* In<sub>2</sub>ZnSe<sub>4</sub> (#111): HSE electron effective mass 0.15 m_e
* InS, sheet: r²SCAN electron effective mass 0.25 m_e
* HBiSe<sub>2</sub>O<sub>6</sub> (#9): r²SCAN+D3(BJ) electron effective mass 1.28 m_e
* CdAl4Sb4S (R3m): mBEEF electron effective mass 0.18 m_e
* Au<sub>2</sub>RbCsO<sub>2</sub> (#71): optB88-vdW (remark: doubtful) electron effective mass 0.47 m_e
* Pb<sub>2</sub>SrTe<sub>2</sub>Se (#5): GLLB-SC electron effective mass 0.23 m_e
* GaAlLi<sub>2</sub>K<sub>4</sub>P<sub>4</sub> (#23): r²SCAN electron effective mass 0.68 m_e
* Zn<sub>4</sub>CdSeTe<sub>4</sub> (#160): TM electron effective mass 0.11 m_e
* Sc2AgAuSn2S8 (Imm2): HSE electron effective mass 0.22 m_e
* ZrTl<sub>2</sub>Br<sub>6</sub> (#12): LDA electron effective mass 1.23 m_e
* K4Pd2TeSe3 (Cm): SCAN+rVV10 electron effective mass 0.60 m_e
* SnMgK<sub>2</sub>Te<sub>4</sub> (#121): LDA electron effective mass 0.29 m_e
* TaLaN<sub>2</sub>O (#26): r²SCAN electron effective mass 0.56 m_e
* AgYCaS<sub>3</sub> (#11): LDA electron effective mass 0.53 m_e
* SnSSe (#12), nanosheet, 1 layer: HSE06+D3 electron effective mass 0.32 m_e
* CaBiSbO6 (P312): AM05 electron effective mass 0.42 m_e
* Ag<sub>2</sub>CaGeF<sub>8</sub> (#65): GGA-PBEsol electron effective mass 0.57 m_e
* Ga<sub>3</sub>BP<sub>4</sub> (#38): r²SCAN electron effective mass 0.32 m_e
* Zn2SeTe (I-42d): SG4 electron effective mass 0.09 m_e
* TiMg<sub>2</sub>O<sub>4</sub> (#2): AM05 (remark: doubtful) electron effective mass 2.21 m_e
* AlGaFe (#107): r²SCAN (remark: doubtful: the gap is so narrow that the bands may be inverted) electron effective mass 1.72 m_e
* HfCs<sub>2</sub>Br<sub>5</sub>I (#107): HSE (remark: doubtful) electron effective mass 1.50 m_e
* Bi2InO4F (C2/m): SG4 electron effective mass 0.49 m_e
* NaLi2Nb3Rh3In3 (Imm2): TM (remark: doubtful) electron effective mass 0.28 m_e
* Sb<sub>6</sub>TeO<sub>12</sub> (#148): r²SCAN+D3(BJ) (remark: doubtful) electron effective mass 1.84 m_e
* ZnSnWO6 (P-31c): r²SCAN electron effective mass 1.28 m_e
* Cd2Zn3Hg3S6Se2 (P1): GGA-PBEsol electron effective mass 0.06 m_e
* Cu<sub>4</sub>Sr<sub>3</sub>BaO<sub>6</sub> (#1): r²SCAN electron effective mass 0.85 m_e
* Al<sub>2</sub>In<sub>3</sub>N<sub>2</sub>P<sub>3</sub> (#44): WC electron effective mass 0.10 m_e
* AlZn<sub>2</sub>AgS<sub>4</sub> (#121): LDA electron effective mass 0.18 m_e
* HgAg<sub>2</sub>SeI<sub>2</sub> (#36): r²SCAN electron effective mass 0.26 m_e
* MgCd3HgSeTe4 (P1): TASK electron effective mass 0.16 m_e